First-principles data

The reaction [C5H7O2]* + HfCl4 → Cl* + [C5H7O2]HfCl3* at a full inhibitor layer of acetylacetone (enol) (bound by Hacac + OH* → C5H7O2* + H2O; 3.3 per nm²) on amorphous HfO2 with 6.7×10¹⁴ OH/cm² (at a gas pressure of 10 Pa, in a 1.19 nm² simulation cell) was studied in transition-state theory on rev-vdW-DF2//r²SCAN+rVV10 (remark: not checked against measurements; from a constrained structure, not a true saddle; in the adsorbed product the ligand only bridges to the surface; one patch of a glass that a learned potential made; the top may be a constrained point on the way into the layer; with estimated vibrations), where its lg(k_rev/s⁻¹), T = 250 °C equals 0.6.

An ordered alloy with boron at a site fraction x = 1/16 on the silicon sublattice of Si in Fd-3m, no. 227 (electrically neutral F-43m cell of Si15B, shear loading along [11-2] on (111), fully relaxed apart from the imposed shear) was studied in RPBE, where its Cauchy shear stress τ under 1.4% shear deformation equals 0.65 GPa, its Cauchy shear stress τ under 3.5% shear deformation equals 1.60 GPa, its Cauchy shear stress τ under 7% shear deformation equals 3.12 GPa, its Cauchy shear stress τ under 10.5% shear deformation equals 4.54 GPa, its Cauchy shear stress τ under 14% shear deformation equals 5.80 GPa and its Cauchy shear stress τ under 17.5% shear deformation equals 6.85 GPa.

the Cu adatom on Al-terminated θ-CuAl2(110) (surface atoms displaced to the lowest-energy structure found in the as-cut cell) was studied in r2SCAN (remark: not checked against measurements), where its Vineyard hopping prefactor ν across [1-11] equals 2.5 THz and its size of the imaginary frequency along the reaction coordinate at the transition state, jump across [1-11] equals 1.3 THz.

the gas-phase reaction AlH(CH3)2 → Al(CH3) + CH4 was studied in RPBE//PBE0-D3(BJ) (remark: not checked against measurements), where its molar enthalpy of reaction at 298 K equals 84.7 kJ/mol.

CCHCHCHCHC on the (10-11) surface of ruthenium was studied in rev-vdW-DF2, where its shortest interfacial C–Ru bond, adsorbate C to surface Ru equals 2.08 Å, its shortest interfacial H–Ru bond, adsorbate H to surface Ru equals 1.96 Å, its maximum C-C bond length within the adsorbate equals 1.47 Å and its carbon–hydrogen bond length in the adsorbate equals 1.15 Å.

Within ωB97M-V//r²SCAN+rVV10, a full inhibitor layer of bis(dimethylamino)dimethylsilane (bound by SiMe2(NMe2)2 + H* → SiC4H12N* + C2H7N) on amorphous TiO2 with 4.1 OH per nm² (1.46 nm² cell, 2.0 molecules per nm²) (remark: r2SCAN+rVV10 missed its lab check on layers' densities and losses; one patch of a glass that a learned potential made) is found to have an average reaction energy per molecule of -1.36 eV and an energy change on re-adsorption of the most loosely bound inhibitor molecule of -1.17 eV.

the reaction CH2C(CH)O* → CH2CO* + CH* on Ir(111) was studied in rev-vdW-DF2 (remark: not checked against measurements), where its reaction energy relative to isolated adsorbed species, without coadsorbate interactions equals -0.79 eV.

the C54-TiSi2(001)/C54-TiSi2(001) interface containing F at an areal density of 6.8 × 10¹⁴ atoms/cm² (layers listed bottom to top, close-packed rows aligned, a < b < c setting) was studied in LAK + Landauer transport (remark: the same calculation in r2SCAN missed its lab check on sharp joins of pure metals; an idealized interface; a lower structure may exist), where its area-normalized resistance equals 2.60 fΩ m², its mean electron reflectivity equals 58.5 % and its Landauer conductance per unit area equals 0.2253 ×10¹⁵ S/m².

Within rev-vdW-DF2, the band of the bend of OH bonded to Si (mixed with the motion of the slab's own bonds; the 3rd highest in wavenumber of 3 such; one mode per cell) at the reacting site after the step O-H* + HfCp(NMe2)3 → O-Hf(C5H5)(NMe2)2* + HNMe2 on SiO2(101) (α-cristobalite, 4.9 single silanols/nm²) (cell area 1.6 nm²) (remark: not checked against measurements; the product may have lower forms) is found to have an integrated IR absorption intensity per cell, polarised along the surface normal of 3.6 km/mol.

Within r2SCAN, an O atom (neighbours Ga at 1.88 Å (which has 4 O), Zn at 2.17 Å (4 O), In at 2.20 Å (6 O), In at 2.23 Å (5 O); 2.69 Å from the defect) at an O vacancy (charge +2; the missing O was bonded to 3 In and 1 Ga; nearest metals Ga at 2.1 Å, In at 2.5 Å, In at 2.5 Å, In at 2.7 Å and In at 3.3 Å) in amorphous In-Ga-Zn oxide (In:Ga:Zn = 3:1:1) (remark: such values missed their lab check; a learned potential made the glass) is found to have a ¹⁷O quadrupolar coupling constant C_Q of -2.74 MHz and an EFG asymmetry parameter η of 0.60.

the reaction Rh(C2H4)2(acac)(g) + 3 (CH3)2NNH2(g) → Rh(s) + 3 CH3NCH2(g) + 2 C2H4(g) + 3 HCN(g) + 2 CO(g) + 13/2 H2(g) (acac: acetylacetonate) was studied in ωB97M(2) with measured sublimation enthalpies (remark: the same calculation in ωB97M-V missed its lab check), where its enthalpy of reaction at 298 K equals 6.00 eV.

Within r2SCAN, an In atom (bonded to 6 O; 3.04 Å from the defect) at interstitial H (charge -1; as a hydroxyl; nearest metals Zn at 2.5 Å, Ga at 2.6 Å, In at 2.8 Å, In at 2.9 Å and In at 3.0 Å) in amorphous In-Ga-Zn oxide (In:Ga:Zn = 2:3:1) (remark: not checked against measurements; a learned potential made the glass; metals trap two of the electrons, and in HSE06 such forms are almost never as stable as charge +1; includes a lasting rearrangement of the glass; without the cell's charged background, about 0.2 eV higher per unit of positive charge; with the core hole its sign may differ) is found to have an initial-state In 1s binding energy relative to the average for indium in the defect-free film of 0.11 eV and an initial-state ΔBE(In 1s) vs. the same atom without the defect of 0.20 eV.

F on O's site in amorphous In-Ga oxide (In:Ga = 1:5) (at an O site originally bonded to Ga at 1.80 Å, Ga at 1.85 Å, Ga at 1.95 Å) was studied in HSE06 (remark: a learned potential made the glass; not checked against measurements; one site in one model), where its transition level (+1/−1) below E_c equals -0.09 eV.

Within PBEsol + defect scattering theory, substitutional Cl (Cl_Si) in the off-centre configuration in orthorhombic HfSi in Pnma, no. 62 (remark: not checked against measurements; only the initial slope, as a whole at.% may add far less; spin-orbit coupling would change it) is found to have a Tr(Δρ_0)/(3c) (c → 0) of 32.6 μΩ cm per at.%.

Within ωB97M-V//ωB97X-D3(BJ), the gas-phase ion-pair formation e⁻ + HfBr(NMe2) → HfBr⁺ + NMe2⁻ + e⁻ (remark: not checked against measurements; the spin-orbit correction may lower a closed shell slightly too much; spin-contaminated) is found to have a thermochemical threshold at 0 K of 10.52 eV.

Within r2SCAN, a substitutional Bi impurity at the Al site in α-aluminum oxide (net charge +2 e) (remark: such values missed their lab check) is found to have a ΔE_B(O 1s) relative to the perfect crystal (initial state, mean of 3 atoms 2.0 Å from the defect centre) of 2.28 eV, a ΔE_B(O 1s) relative to the perfect crystal (initial state, mean of 3 atoms 2.1 Å from the defect centre) of 1.84 eV and a ΔE_B(O 1s) relative to the perfect crystal (initial state, mean of 3 atoms 3.2 Å from the defect centre) of 0.89 eV.

Within HSE06, O_i in the Mo(110)/a-SiO2/Mo(110) stack with 1.8 excess O per nm² (embedded 3.3 Å in the electrode at interface 1, 8.9×10¹³ cm⁻²) (remark: one site in one model; includes a wider rearrangement of the stack; not checked against measurements) is found to have a formation energy at the Fermi energy of the electrode, using the O2 molecule as the chemical potential reference of -0.61 eV.

Si-Si bond breaking by aqueous HF in the presence of acetic acid for silicon modeled as a SiH(SiH3)2-SiH3 cluster (associative reaction path, 1 M etchant as a preformed complex, 3 added explicit waters) was studied in ωB97M-V/SMD//B3LYP-D4 (remark: this method missed its lab check), where its gas-phase electronic contribution to the activation free energy at 25 °C equals 104.3 kJ/mol, its contribution of implicit solvation to the free energy of activation at 25 °C equals -28.7 kJ/mol, its zero-point energy contribution to the Gibbs free energy of activation at 25 °C equals -5.0 kJ/mol, its thermal enthalpy contribution to ΔG‡ at 25 °C equals 2.0 kJ/mol and its contribution of the entropy of activation to ΔG‡ at 25 °C (−TΔS‡) equals 51.9 kJ/mol.

Within ωB97M-V/SMD//B3LYP-D4, the first transition state in the aqueous cleavage of the Si-O bond of Si(OH)3-OTi(OH)3 (a cluster model of a silicate of Ti) by HF2⁻ (3 further explicit waters, etchant at 1 mol/L, associative path; at this point: Si-F forms and H transfer) is found to have a bond order (Wiberg) of the Si–O linkage to the departing fragment of 0.73, an intrinsic atomic orbital partial charge on the central silicon atom of 1.90 e, a leaving O atom charge (IAO) of -0.90 e and a Si-F WBO (bond being formed) of 0.21.

Within r²SCAN+rVV10, wurtzite GaN with Li on 8.33% of the cation sites and Hf on 16.7% of the cation sites (stress-free, one quasi-random Ga36Hf8Li4N48 cell) is found to have an average Born effective charge of N perpendicular to the c axis of -2.69 e and a Z*_33(N), mean, with axis 3 along c of -2.87 e.

Within transition-state theory on r²SCAN+rVV10, the reaction SiH2I2 → SiH2I* + I* at a full inhibitor layer of butanethiol (bound by BuSH → C4H9S* + ½ H2; 6.1 per nm²) on clean copper (111) surface (at a gas pressure of 10 Pa, in a 1.48 nm² simulation cell) (remark: not checked against measurements; a higher saddle may lie on the way; no saddle was found; other bonds change too; the inhibitors move aside, over an unknown barrier; the product can fall back, so it assumes a further step that takes 1 s; the products lie above the transition state; with estimated vibrations) is found to have a log10 of the net rate per site in s⁻¹ at 250 °C, ignoring competing reactions of -29.3, a log10 of the net rate per site in s⁻¹ at 400 °C, ignoring competing reactions of -25.5 and a log10 of the net rate per site in s⁻¹ at 550 °C, ignoring competing reactions of -23.0.

Within HSE06 on r²SCAN geometries, an O atom (bonded to 3 Ga; 2.50 Å from the defect) at an O vacancy (charge +2; the missing O was bonded to 1 Ga and 2 Zn; nearest metals Zn at 2.2 Å, Ga at 2.5 Å, Zn at 2.8 Å, Ga at 3.1 Å and Ga at 3.5 Å) in amorphous InGaZnO4 (remark: such values missed their lab check; a learned potential made the glass) is found to have a ¹⁷O quadrupolar coupling constant C_Q of 4.45 MHz.

The reaction N-H* + SiMe3(NMe2) → N-SiMe3* + HNMe2 (SiMe3(NMe2) = (dimethylamino)trimethylsilane) on (3 NH2 + 1 NH3) per 4 top Al atoms on AlN(0001) (1.00 nm² supercell) was studied in optB88-vdW//r²SCAN+rVV10 (remark: r2SCAN+rVV10 missed its lab check on barriers; a lower path may exist; the polar slab has an unscreened field), where its E_a from the adsorbed state equals 2.63 eV and its transition-state energy relative to the separated reactants equals 1.87 eV.

monoclinic (P21/c) ZrO2 with Be on 6.25% of the cation sites and compensating vacancies on 3.12% of the O sites (stress-free, one quasi-random Zr30Be2O62 cell) was studied in r²SCAN+rVV10, where its average AIM (Bader) charge of Be equals 1.76 e, its average AIM (Bader) charge of Zr equals 2.68 e and its average AIM (Bader) charge of O equals -1.35 e.

Mg on Al's site at the intrinsic stacking fault on (111) in AlSb in F-43m (charge -1) was studied in r²SCAN (VASP) (remark: not checked against measurements; uncertain by about 0.005 eV from the potential step across the fault), where its dopant segregation energy at the site closest to the fault plane, taken from the side of the polar fault with the lower dopant energy, negative values meaning segregation is favored equals -0.024 eV.

the krypton–lutetium neutral-atom pair in isolation (lowest state found, positive when the dipole vector (− to +) points toward Lu) was studied in scalar-relativistic r²SCAN, where its μ(R = 0.8 Å) equals -2.22 D, its μ(R = 0.9 Å) equals -1.49 D, its μ(R = 1 Å) equals -1.97 D, its μ(R = 1.1 Å) equals -1.69 D, its μ(R = 1.2 Å) equals -1.25 D and its μ(R = 1.3 Å) equals -0.05 D.

an O dangling bond (backed by one Si) with added CH3 near the interface of SiO2 on Si(001) (4.0 Å into the amorphous SiO2 from interface 1) was studied in HSE06 (remark: one site in one model; the site was built around H, so may be tight; a lower structure may be missing; not checked against measurements), where its passivation reaction energy (negative if exothermic) exchanging atoms with graphite and H2 molecules (Fermi level at mid-gap of Si) equals -1.44 eV and its defect passivation energy with CH4 as the reactant and 1/2 H2 as the byproduct (Fermi energy at the center of the silicon bandgap, negative if exothermic) equals -0.07 eV.

Within binary-encounter-Bethe (BEB) theory on Hartree-Fock orbitals with an ωB97M-V threshold, gaseous PHCl2 (name: dichlorophosphine) (remark: not checked against measurements) is found to have a 100 eV total electron ionisation (EI) cross-section of 9.29 Å², a 200 eV total electron ionisation (EI) cross-section of 7.10 Å², a 500 eV total electron ionisation (EI) cross-section of 4.03 Å² and a 1000 eV total electron ionisation (EI) cross-section of 2.41 Å².

Within PBEsol, Ti solute substituting for Ta at the screw dislocation with Burgers vector 1/2⟨111⟩ in cubic Ta in Im-3m, no. 229 (b = 1/2⟨111⟩, line direction ⟨111⟩, defect spacing of 8.5 Å along the line) is found to have a nearest-neighbor distance of Ti at the dislocation core of 2.76 Å, a net charge of Ti at the dislocation core from Löwdin population analysis of 0.37 e, a distance of the lowest-energy site from the dislocation core centre of 1.4 Å and a ΔV/V (Voronoi) of its most favorable site in the clean core of 2.5 %.

A Ga atom (bonded to 4 O at 1.82 to 1.88 Å) in amorphous oxide with a metal composition of In:Ga:Zn = 1:1:2 (undefected host, quenched structure no. 3) was studied in r2SCAN (remark: such values missed their lab check; a learned potential made the glass), where its C_Q(⁷¹Ga) equals -8.8 MHz and its EFG asymmetry parameter η equals 0.46.

Within HSE06 on r²SCAN geometries, an O atom (neighbours In at 2.04 Å (which has 6 O), In at 2.14 Å (5 O), In at 2.15 Å (7 O); 3.4 Å from the defect) at an O vacancy (charge 0; the missing O was bonded to 1 In and 2 Ga; nearest metals Ga at 1.4 Å, Ga at 1.6 Å, In at 2.6 Å, In at 3.8 Å and In at 3.9 Å) in amorphous indium-gallium oxide (1:1 In:Ga) (remark: such values missed their lab check; a learned potential made the glass; the sign means little, as η is near 1) is found to have a ¹⁷O quadrupolar coupling constant C_Q of 2.76 MHz and an EFG asymmetry parameter η of 0.86.

Within harmonic transition-state theory on optB88-vdW//rev-vdW-DF2, the surface dissociation step CH2OH* + * → CHOH* + H* on Co/Si-terminated CoSi(100) (remark: the same calculation in rev-vdW-DF2 missed its lab check on barriers) is found to have a log10(k_f/s⁻¹) at 200 °C of 8.8, a log10(k_f/s⁻¹) at 300 °C of 9.6, a log10(k_f/s⁻¹) at 400 °C of 10.2 and a log10 of the reverse rate constant in s⁻¹ at 300 °C, per site at unit coverages of 11.2.